formula	space group	method	K0 [GPa]
InSiS₃	R3̄	r2SCAN	27
Sc₈ZrN₆	C2/m	r2SCAN	142
ScZr	P6̄m2	r2SCAN	75
La5InTe4	I4/m	r2SCAN+rVV10	56
TiPdAu₂	Pmmn	r2SCAN	173
Co₂Ge	Pnma	r2SCAN	201
Y6Rh2C	P21/c	r2SCAN	65
Sr₄V₄O₁₁	Pm	r2SCAN+U	143
Na₂C₂O₄	P2₁/c	r2SCAN+rVV10	47
Sc₂SnO₅	Cmcm	r2SCAN	167
SrV₆O₁₁	Ama2	r2SCAN+U	191
YSc₂Mg₂	I4/mmm	r2SCAN	49
InHf₃N₂	P6₃/mmc	PBEsol	185
MgHg₂Te₃	P3m1	r2SCAN+rVV10	41
CrV₂O₅	Cc	r2SCAN+U	214
La₄GeSe₃	I4/mmm	r2SCAN	68
LuBi(BO₃)₂	R3̄	r2SCAN+rVV10	148
Pt3ZnB	R-3m	r2SCAN	187
Li₃Ga₂	R3̄m	r2SCAN	42
TcCo₅In₂	I4/mmm	r2SCAN	155
AgSc₅S₈	F4̄3m	r2SCAN	76
Sc₁₁Ge₁₀	I4/mmm	r2SCAN+rVV10	94
AgSb₂Te₄	R3̄m	r2SCAN+rVV10	37
ZrRh3B	Pm-3m	r2SCAN	236